compound  case  method  remark  lowest principal value of the elastic dipole (positive if it expands the crystal) (charge -2, Fermi level at the valence band top) [eV]  middle principal value of the elastic dipole (positive if it expands the crystal) (charge -2, Fermi level at the valence band top) [eV]  highest principal value of the elastic dipole (positive if it expands the crystal) (charge -2, Fermi level at the valence band top) [eV]
4H-CSi  nitrogen–vacancy defect pair (N_Si–V_Si), at the global minimum of its migration energy profile  hybrid DFT (HSE06)  the supercell may bias an open shell's anisotropy; not checked against measurements  -21.3  -9.9  -6.7